rSCAN run on CuTeBr (space group Fddd), sheet, 1 layer finished: VBM depth below vacuum = 5.24 eV